Simulation summary

Ta5Rh4Ir [P4/mmm] / r²SCAN / λ at the reflectance dip: 720 nm / dip reflectivity R_dip: 46 %
Cs2SrPuO4 [P2/m] / r2SCAN+U / energy above the convex hull: 0.0 meV atom⁻¹ / density: 6.85 g/cm^3
Sr2AcPaN4 [P2/m] / r²SCAN / hole eff. mass (10° from [10−1]): 0.41 m_e / hole eff. mass (11° from [101]): 3.0 m_e / hole effective mass along [010]: 3.8 m_e
SrPd4Ag [F-43m] / r²SCAN / small-sphere absorption in water over the 400–700 nm range: 23 μm²/μm³ / small-sphere absorption in water over the 700–1350 nm range: 6.0 μm²/μm³
SrFeZr2N4 [Cmcm] / r²SCAN / shortest Fe–N distance: 1.90 angstrom / shortest Zr–N distance: 2.13 angstrom / shortest Sr–N distance: 2.59 angstrom
Ra2CuScO4 [P4/mmm] / r²SCAN / ΔEf: -2.71 eV atom⁻¹
FrHBr2 [C2/c] / r2SCAN+rVV10 / Vzz(Fr): -6.70 ×10²¹ V/m² / quadrupole asymmetry parameter for francium: 0.63 / Vzz(H): 0.43 ×10²¹ V/m² / quadrupole asymmetry parameter for hydrogen: 0.23 / modulus of the hydrogen nuclear quadrupole coupling e²Qq/h: 0.030 MHz / maximum hydrogen nuclear quadrupole resonance (NQR) frequency: 0.024 MHz
FrAmBr6 [R-3m] / r2SCAN+rVV10 / conduction-band effective mass: 2.00 m_e
Ba5OSe4 [I4] / r2SCAN+rVV10 shifted to the HSE06 gap / energy at which direct absorption first reaches 1 per micrometre: 3.11 eV / theoretical absorption onset energy minus bandgap: 0.19 eV / energy at which direct absorption first reaches 10 per micrometre: 3.42 eV / direct-transition absorption coefficient α(589 nm): 0.00 per μm / theoretical maximum power conversion efficiency of a 0.5 μm thick solar cell from direct absorption: 3.1 %
Ca3Ir2As4 [C2/m] / r²SCAN / ΔEf: -0.88 eV atom⁻¹
K5LiBr6 [C2/m] / r2SCAN+rVV10 / shortest Li–Br distance: 2.94 angstrom / shortest K–Br distance: 3.19 angstrom
AuRh2Se4 [Fd-3m] / r²SCAN / Vzz(Au): 0.00 ×10²¹ V/m² / Vzz(Rh): -3.15 ×10²¹ V/m² / quadrupole asymmetry parameter for rhodium: 0.00 / Vzz(Se): 6.99 ×10²¹ V/m² / quadrupole asymmetry parameter for selenium: 0.00